DFT results

GAM gives Au$_{5}$GeIn (P4/mmm) a near-Fermi-level density of states (DOS, window half-width ≈ 0.4 eV) of 0.306 states/eV per atom. r2SCAN gives a (100) film of RhSi$_{2}$Y$_{2}$ (about 13 Å thick (on the ordered crystal's own axes), with La for the outermost Y) a workfunction of 2.85 eV. LDA predicts that a neutral $\mathrm{V_{Al}}$ center in Al$_{3}$CuGe$_{2}$Zr$_{3}$ (P$\bar{6}$2m) (27-atom cell, from the pure elements) (remark: doubtful: it includes the strain energy of another functional's geometry) has a formation energy E$_{f}$ of 2.20 eV. PET-OMat-S (machine-learned potential) gives Ag$_{2}$BeSSnTe$_{3}$ (P1) a polycrystalline transverse sound velocity of 1.769 km/s and a Debye temperature from elastic constants of 193.4 K. PBEsol predicts that Co2WSi2 (Fmmm) has a compression modulus of 244 GPa. HSE12+SOC gives the (100) surface of Y2IrNi (P21/m) (10.4 Å film) a workfunction of 2.76 eV. r2SCAN gives a neutral $\mathrm{V_{Sc}}$ center in B$_{4}$Rh$_{3}$Sc (P6$_{3}$/m) (32-atom cell, from the pure elements) a formation energy E$_{f}$ of 4.55 eV. rVV10 predicts that ordered In$_{0.875}$Ga$_{0.125}$Se$_{0.625}$S$_{0.375}$ (P3m1) has a G$_{VRH}$ of 13.60 GPa, an E$_{VRH}$ of 35.30 GPa, an elastic constant C$_{11}$ of 62.88 GPa, an elastic constant C$_{12}$ of 21.29 GPa and an elastic constant C$_{13}$ of 15.34 GPa. vdW-DF3-opt1 gives the (110) surface of Ag5Al4 (I4/mmm) (12.3 Å film) a workfunction of 4.63 eV. HSE06 predicts that CsNaPbF6 (P312) has a formation energy per atom of -2.47 eV per atom. HSE06+D3(BJ) predicts that Hf2VTe6 (C2/m) has a net magnetic moment μ of 0.21 μ_B/atom. PET-MAD-S 1.6 (machine-learned potential) predicts that BiGa$_{4}$Sb$_{3}$ (P$\bar{4}$3m) has a mean atomic volume of 29.7 A^3/atom. LDA gives the (100) surface of InGa2Al3P6 (C2) (5.9 Å film) an electron affinity (EA) of 5.16 eV. r2SCAN-L gives Br substituting for S in 3R-LiTiS2 (R-3m) (12.5% Br) a near-Fermi-level density of states (DOS, window half-width ≈ 0.4 eV) of 0.582 states/eV per atom. HSE03 predicts that Mg$_{3}$Zr$_{4}$(0001) (P6$_{3}$/m) (7.5 Å film) has a workfunction of 3.97 eV. HSE06 predicts that a neutral $\mathrm{V_{Sc}}$ center (site 1 of 2) in Sc$_{3}$Se$_{2}$Si (C2/c) (36-atom cell) has a near-Fermi-level density of states (DOS, window half-width ≈ 0.4 eV) of 0.182 states/eV per atom.